crystal, space group, case, method, remark, result
AcCuTeO6, P312, -, PBEsol, doubtful, direction-averaged hole mass mh (harmonic mean) 4.415 m₀
Ba2AuN, R3m, -, optB88-vdW, -, direction-averaged hole mass mh (harmonic mean) 1.128 m₀
MgCd4ZnTe6, P3m1, -, TASK, -, direction-averaged hole mass mh (harmonic mean) 0.372 m₀
Rb3KH4, Cmmm, -, r2SCAN, doubtful, direction-averaged hole mass mh (harmonic mean) 1.038 m₀
K2CaMg2Te4, C2/m, -, PBEsol, doubtful, direction-averaged hole mass mh (harmonic mean) 0.618 m₀
Ba3SrH4N4, Imm2, -, PBEsol, -, direction-averaged hole mass mh (harmonic mean) 0.805 m₀; Hill-averaged shear modulus GH 15.02 GPa; aggregate Young's modulus Y (VRH) 40.22 GPa; maximum zone-centre phonon frequency ω_max of the modelled cell 3175 cm⁻¹; formation energy referenced to the Cmcm phases of SrHN and BaHN 10.10 meV/atom; polycrystalline Poisson's ratio ν (Hill average) 0.339
GaAl4P4N, P1, -, LMBJ, -, direction-averaged hole mass mh (harmonic mean) 0.547 m₀
ZnIn2Se4, R3m, -, r2SCAN+D3(BJ), -, direction-averaged hole mass mh (harmonic mean) 0.230 m₀
CaSn3O4, P-62c, -, AK13, -, direction-averaged hole mass mh (harmonic mean) 1.048 m₀
SrAuF5, P-1, -, PBEsol, doubtful, direction-averaged hole mass mh (harmonic mean) 1.344 m₀
SrCdO2, Pnma, -, PBEsol, -, direction-averaged hole mass mh (harmonic mean) 1.425 m₀; Hill-averaged shear modulus GH 48.35 GPa; aggregate Young's modulus Y (VRH) 125.5 GPa; polycrystalline Poisson's ratio ν (Hill average) 0.298; polycrystalline longitudinal sound velocity 5.091 km s⁻¹
NiCr2SnO6, R3, -, HSE06, -, direction-averaged hole mass mh (harmonic mean) 3.118 m₀; maximum local spin moment 2.637 μB
SrGeS2, Pm, -, LDA, -, direction-averaged hole mass mh (harmonic mean) 0.405 m₀
Al3AsSb2, P3m1, -, WC, -, direction-averaged hole mass mh (harmonic mean) 0.176 m₀
Sr2AlNbO6, I4/m, -, r2SCAN, doubtful, direction-averaged hole mass mh (harmonic mean) 1.168 m₀; Hill-averaged shear modulus GH 116.7 GPa; aggregate Young's modulus Y (VRH) 289.2 GPa; second-order elastic constant C11 347.3 GPa; second-order elastic constant C12 89.97 GPa
Al2PSbO8, Cmmm, -, LDA, -, direction-averaged hole mass mh (harmonic mean) 1.381 m₀; Hill-averaged shear modulus GH 156.0 GPa; aggregate Young's modulus Y (VRH) 386.8 GPa; polycrystalline Poisson's ratio ν (Hill average) 0.240; polycrystalline longitudinal sound velocity 9.353 km s⁻¹
HgPbZn3S3Te2, Cm, -, r2SCAN+rVV10, -, direction-averaged hole mass mh (harmonic mean) 0.365 m₀
elpasolite Cs2AgBiBr6, -, at 2 GPa, LDA, -, direction-averaged hole mass mh (harmonic mean) 0.321 m₀
RbCsTe, P4/nmm, -, TASK, -, direction-averaged hole mass mh (harmonic mean) 2.195 m₀
Ca2PdH4, I4/mmm, -, PBEsol, -, direction-averaged hole mass mh (harmonic mean) 0.878 m₀; Hill-averaged shear modulus GH 32.07 GPa; aggregate Young's modulus Y (VRH) 79.83 GPa; second-order elastic constant C11 105.4 GPa; second-order elastic constant C12 20.86 GPa
NaInSiF6, P312, -, LDA, -, direction-averaged hole mass mh (harmonic mean) 1.337 m₀
TiIrZnAl, F-43m, -, LDA, doubtful: the gap is so narrow that the bands may be inverted, direction-averaged hole mass mh (harmonic mean) 0.642 m₀
SnGeSeTe, R3m, -, mBJ, doubtful, direction-averaged hole mass mh (harmonic mean) 0.157 m₀
KCaSb, P4/nmm, -, mBJ, doubtful, direction-averaged hole mass mh (harmonic mean) 3.210 m₀